Na2RbSe4Ta (#121) (at a pressure of 8 GPa) was studied in DFT (PBEsol), where its lowest optical phonon at the zone centre (negative if imaginary) equals -47.29 cm⁻¹, its mean electronic relative permittivity equals 5.821, its long-wavelength refractive index (mean over directions) equals 2.413 and its birefringence (extraordinary less ordinary index) equals -0.066.
Cs2GeCl4Br2 (I4/mmm) was studied in RS-DDH, where its theoretical band gap equals 4.47 eV.
GeLiOsTa (#216) was studied in r2SCAN meta-GGA, where its formation energy equals -0.42 eV per atom.
Sn2Cd3SeTe4 (R-3m) was studied in r2SCAN+rVV10, where its volume equals 28.1 Å³ per atom.
Within PET-MAD-S 1.6+D3(BJ) (machine-learned potential), Cd3S2Te3Zn2 (#44) is found to have a volume of 27.8 Å³ per atom.
As2CdMgP2Sn2 (#1) (+1.5% uniaxial deformation along [100]) was studied in DFT (PBEsol) (remark: without LO-TO splitting), where its highest zone-center phonon equals 349 cm⁻¹.
BaO (#136) was studied in PBEsol0, where its theoretical band gap equals 3.53 eV. In experiments on BaO (NaCl structure, Fm-3m), the band gap is 3.98 eV (2 K, direct, at X).
Within MACE-MPA-0+D3(BJ) (machine-learned potential), PSSe2Zn (#2) is found to have a formation energy of -0.38 eV per atom.